Calculated properties

With optB86b-vdW, we obtain for 6-layer WS2 in the AbA CaC AbA BcB CaC AbA stacking sequence (site letters run upward through the stack, cations lowercase and anions uppercase) (remark: not checked against measurements) a vacuum-aligned VBM (upper-side vacuum) of -5.418 eV and a conduction band minimum relative to the top vacuum level of -4.390 eV.
Calculations on 2D NbOI2 (monolayer, NbOI2 prototype) (-2% strain on the halogen-bridged axis, other lattice vector held, relaxed from a polar initial guess) with PBEsol with spin-orbit coupling (remark: not checked against measurements) yield a zone-center VBM energy with the top-side vacuum level set to zero of -5.165 eV and a conduction band minimum at Γ relative to the top vacuum level of -4.511 eV.